Computed values

| crystal | space group | case | functional | result |
|---|---|---|---|---|
| As3 Bi1 Se6 (100) | P2₁/m | 21.9 Å thick layer | HSE06 hybrid DFT | conduction band minimum below the vacuum level 4.69 eV |
| Co1 Cu5 Ni4 (100) | C2/m | 6.2 Å thick layer | WC | work function Φ 4.32 eV |
| Cu3 Li1 Mn1 Se4 | P4̄3m | - | r2SCAN meta-GGA | DOS within ~0.4 eV of EF 0.445 states/eV per atom; spin polarization ratio near the Fermi energy 69.91 %; maximum spin magnetic moment on a single atom 3.598 μ_B |
| Ag1 Al3 Ga4 (010) | C2/m | 5.8 Å thick layer | r2SCAN meta-GGA | DOS within ~0.2 eV of EF 0.357 states/eV per atom |